First-principles data

Formula, Space group, Case, Theory, Remark, Base-10 logarithm of the number of vacancies per host atom needed to bind half of the sulfur atoms at 100 °C, Base-10 logarithm of the number of vacancies per host atom needed to bind half of the sulfur atoms at 400 °C, Base-10 logarithm of the number of vacancies per host atom needed to bind half of the sulfur atoms at 800 °C
WSi2, I4/mmm, S trapped at a vacancy of Si, r²SCAN+rVV10 on rescaled r²SCAN geometries, not checked against measurements, -97.8, -54.4, -34.3
Ni, Fm-3m, "S trapped at a vacancy, ferromagnetic phase", r²SCAN on rescaled RPBE geometries, not checked against measurements; this functional tends to overestimate metals' moments, -48.6, -28.0, -18.5
TiSi2, Cmcm, "S trapped at a vacancy of Si, energetically most favorable Si site", PBEsol on rescaled r²SCAN geometries, not checked against measurements; includes the vacancy's move to another kind of site, -65.9, -36.7, -23.2
WC, P-6m2, S trapped at a vacancy of C, PBEsol on rescaled r²SCAN geometries, not checked against measurements, -102.3, -56.5, -35.2
Ti5Si3, P63/mcm, S trapped at a vacancy of Si, PBEsol on rescaled r²SCAN geometries, not checked against measurements, -24.7, -14.2, -9.4